Computed values

Formula  Theory  TS Hf···N distance (bond cleavage) [Å]  ν‡ (magnitude of the imaginary frequency, fixed slab) [cm⁻¹]  q_Bader(ads) at the TS [e]  ZPE difference between transition state and initial state [eV]
reaction Hf(HN(CH3)2)(N(CH3)2)3(NH2)* → Hf(N(CH3)2)3(NH2)* + HN(CH3)2* on Hf/N-terminated HfN(100)  rev-vdW-DF2  3.04  24  -0.68  -0.05